Calculated properties

- O1-CoO2 (P-3m1): r²SCAN+U+rVV10 ρ 5.11 g cm⁻³, formation energy with respect to competing phases 201 meV/atom
- NiPd5 (P4/mmm), double counting: fixed, kelvin: 600: r²SCAN+DMFT at 600 K with a fixed double counting, paramagnetic energy gap from paramagnetic DMFT 0.0 eV, DMFT long-time local moment along one axis in the paramagnetic state, maximum over sites 0.59 μB, largest DMFT instantaneous local moment m_inst along the spin quantisation axis 1.07 μB
- Ag2HgSnTe4 (P-42m): r²SCAN+rVV10 cell volume per atom 33.3 Å^3/atom
- BaHfSi3O9 (P63): r²SCAN net spin moment 0.00 Bohr magnetons per atom